## Ti₂NbZrSi₄ (space group Cmmm, #65)
PET-OMat-S (machine-learned potential) results
enthalpy of formation: -0.48 eV/atom

## ordered Hf₀.₅Ti₀.₅S₂ (space group P2/m, #10)
SevenNet-0+D3(BJ) (machine-learned potential) results
enthalpy of formation: -1.53 eV/atom

## InGaO₃ (space group P6₃/mmc, #194)
MACE-MPA-0 (machine-learned potential) results
enthalpy of formation: -1.88 eV/atom

## Ta3Ru3P2 (space group Pm)
DFT (PBE) results
remark: doubtful: it includes the strain energy of another functional's geometry
enthalpy of formation: -0.32 eV/atom

## TaNBr (space group P-3m1)
PBE+D3(BJ) results
enthalpy of formation: -0.55 eV/atom

## SnInCu (space group I4mm, #107)
PET-OMAD-S (machine-learned potential) results
remark: doubtful: it includes the strain energy of another functional's geometry
enthalpy of formation: 0.09 eV/atom

## ordered Sn₀.₂₅Ge₀.₆₂₅Si₀.₁₂₅ (space group R3m, #160)
r2SCAN+rVV10 results
remark: doubtful: it includes the strain energy of another functional's geometry
enthalpy of formation: 0.07 eV/atom

## In3P2As (space group C222)
DFT (PBE) results
enthalpy of formation: -0.25 eV/atom

## NbVGa6 (space group C2/m)
DFT (LDA) results
enthalpy of formation: -0.30 eV/atom

## PbZnCo₄ (space group P6̄m2, #187)
DFT (PBE) results
enthalpy of formation: 0.42 eV/atom

## NbW₃Ta₂C₆ (space group Cm, #8)
DFT (PBE) results
remark: doubtful: it includes the strain energy of another functional's geometry
enthalpy of formation: -0.21 eV/atom

## ZnAl (space group P4/mmm, #123)
PET-MAD-S 1.6 (machine-learned potential) results
enthalpy of formation: 0.11 eV/atom